Computed values

RbCsAg3AuSb2 in Cm by r2SCAN+SOC => hole mass (harmonic mean over directions) 0.353 m_e
MoPt$_2$Co in P4/mmm by EAM (force field) => volume 14.3 Å³/atom
W2SiP in P4mm by r2SCAN-L => formation energy -0.17 eV/atom
BaPt3O6 in Cmmm by PET-OMAD-S (machine-learned potential) => volume 12.8 Å³/atom